Simulation summary

With r²SCAN+rVV10, we obtain for Pu2Rb3Te6Y (space group C2/m, #12) a minimum Y–Te interatomic distance of 3.11 Å, a minimum Pu–Te interatomic distance of 3.16 Å and a minimum Rb–Te interatomic distance of 3.62 Å.
With r²SCAN, we obtain for F6KNbRb (space group P-31c, #163) a ⟨V_Bader⟩(Rb) of 27.4 Å3, a ⟨V_Bader⟩(K) of 20.5 Å3, a ⟨V_Bader⟩(Nb) of 10.9 Å3 and a ⟨V_Bader⟩(F) of 18.1 Å3.
Calculations on RbCu2IBr2 (space group P21/m) with r²SCAN+rVV10 yield a computed smallest valence-to-conduction band separation at the same k-point of 2.29 eV and a computed E_g (with SOC) of 2.24 eV.
With r²SCAN, we obtain for Hf3MnTe2Zr3 (space group P-62m, #189) a ħω_p of 2.54 eV, an RMS Fermi velocity of 3.27 ×10⁵ m/s, a ρ·λ of 26.6 ×10⁻¹⁶ Ω m², a minimum plasma frequency of 1.49 eV, a largest intraband plasma frequency of 3.86 eV and a ρλ along the most favorable axis of 12.0 ×10⁻¹⁶ Ω m².
With r²SCAN+rVV10, we obtain for C22H24O4S2 (space group P-1, #2) a convex hull distance ΔE_hull of 168 meV/atom, a crystal binding energy relative to isolated atoms of 4.85 eV atom⁻¹ and a ρ of 1.39 g/cm3.
With r²SCAN, we obtain for CoIr3 (space group P-6m2) a Co 3d partial density of states at the Fermi level per eV per Co atom of 0.82 and an Ir 5d partial density of states at the Fermi level per eV per Ir atom of 0.86.
Calculations on PdP3O9 (space group P-1) with r²SCAN yield an effective electron mass at 11° to the [111] direction of 8.4 m₀ and an effective electron mass at 32° to the [1−1−1] direction of 24 m₀.
With r²SCAN, we obtain for BaCoS3U (space group Cmcm, #63) a V/N of 23.1 A^3/atom.